DFT results

* AsTe2 [C2/m]: r2SCAN+rVV10 exfoliation energy 19.4 meV/Å², exfoliation energy 114 meV/atom, exfoliation energy without relaxing the layer 30.9 meV/Å²
* Ba2CuZn [P6_3/mmc]: r2SCAN+rVV10 exfoliation energy 33.0 meV/Å², exfoliation energy 146 meV/atom, layer states at Fermi level 0.92 per eV per atom, layer work function 2.72 eV, layer thickness between outermost nuclei 4.10 Å
* LiBNH5 [Pbca]: r2SCAN+rVV10 exfoliation energy 19.2 meV/Å², exfoliation energy 21 meV/atom, layer ionisation energy 5.15 eV, layer electron affinity 0.69 eV
* Ba8SrAu6 [R-3]: r2SCAN+rVV10 exfoliation energy 34.9 meV/Å², exfoliation energy 132 meV/atom, exfoliation energy from a better stacking 35.8 meV/Å², layer states at Fermi level 0.88 per eV per atom, layer work function 2.68 eV
* Pd(O2)F2 [P-1]: r2SCAN+rVV10 exfoliation energy 18.6 meV/Å², exfoliation energy 53 meV/atom, layer ionisation energy 7.73 eV, layer electron affinity 6.34 eV, layer thickness between outermost nuclei 2.72 Å
* SnSb2Se5 [P1]: r2SCAN+rVV10 exfoliation energy 13.9 meV/Å², exfoliation energy 85 meV/atom, layer step in vacuum level 0.35 eV
* GeF4 [I4/mmm]: r2SCAN+rVV10 exfoliation energy 21.1 meV/Å², exfoliation energy 60 meV/atom, layer ionisation energy 11.23 eV, layer electron affinity 5.51 eV
* Mn3PSe8 [R-3m]: r2SCAN+rVV10 exfoliation energy 19.7 meV/Å², exfoliation energy 71 meV/atom, exfoliation energy from a better stacking 20.7 meV/Å², layer ionisation energy 5.42 eV
* Y2N [R-3m]: r2SCAN+rVV10 exfoliation energy 142.9 meV/Å², exfoliation energy 508 meV/atom, exfoliation energy from a better stacking 147.5 meV/Å², layer states at Fermi level 0.66 per eV per atom, layer work function 3.78 eV
* CH6CaN2O10Re2 [P-1]: r2SCAN+rVV10 exfoliation energy 24.7 meV/Å², exfoliation energy 35 meV/atom, exfoliation energy without relaxing the layer 36.0 meV/Å²
* Li2PdBr5 [Cmcm]: r2SCAN+rVV10 exfoliation energy 13.2 meV/Å², exfoliation energy 53 meV/atom, layer states at Fermi level 0.08 per eV per atom, layer work function 6.27 eV, layer thickness between outermost nuclei 5.05 Å
* NbS2 [R-3m]: r2SCAN+rVV10 exfoliation energy 15.3 meV/Å², exfoliation energy 50 meV/atom, exfoliation energy from a better stacking 24.2 meV/Å², layer states at Fermi level 0.64 per eV per atom, layer work function 5.45 eV